Simulation summary

[Mn(OH)3(H2O)]⁻(aq), distorted tetrahedral, sextet; ωB97M-V/SMD//B3LYP-D4 with no outer waters; Wiberg bond order of the Mn–hydroxide bond: 0.32; Wiberg bond order between Mn and coordinated water: 0.12